Calculations on Zn<sub>2</sub>SSe (space group P3m1) (at 1 GPa) with DFT-HSE06 yield a calculated lowest direct bandgap of 2.741 eV.
With DFT-r2SCAN, we obtain for RbLiGeF6 (space group P312) (on the lattice of CsLiGeF6) a lowest zone-centre optic mode frequency (negative when imaginary) of 50.83 cm^-1, an average high-frequency dielectric constant of 1.803, a static refractive index n(0) averaged over directions of 1.343 and a refractive index difference n<sub>e</sub> − n<sub>o</sub> of -0.003.
Calculations on Ti3ZrRu4 (space group Pmmm) with DFT-PBEsol yield a lowest zone-centre optic mode frequency (negative when imaginary) of 108.7 cm^-1, an EPC constant λ of 0.159 and an electronic MFP λ<sub>e</sub> (T = 300 K) of 28.66 nm.
Calculations on Sc<sub>3</sub>InO<sub>6</sub> (space group R-3) with DFT-PBEsol yield a refractive index difference n<sub>e</sub> − n<sub>o</sub> of -0.131.
Calculations on CuScSi (space group P6<sub>3</sub>/mmc) (biaxial ε<sub>∥</sub> = +1.6%, (0001) plane) with PET-MAD-S 1.6 (machine-learned potential) (remark: without LO-TO splitting) yield a maximum zone-center phonon frequency (no LO-TO splitting) of 345 cm^-1.
Calculations on HfNb3CN2 (space group Imm2) with MACE-MPA-0 (machine-learned potential) yield a V/N of 12.5 Å3/atom.
With DFT-PBEsol, we obtain for Rb<sub>4</sub>HI<sub>3</sub> (space group Pm-3m) a conduction-band effective mass of 0.56 m₀.
Calculations on RhNaBr<sub>6</sub> (space group R-3) with PBEsol+DMFT yield a largest paramagnetic-state d-shell local moment at long times of 0.100 μ_B, a largest equal-time local magnetic moment of any d shell of 1.244 μ_B and a quasiparticle mass enhancement factor m*/m<sub>b</sub> of 1.032.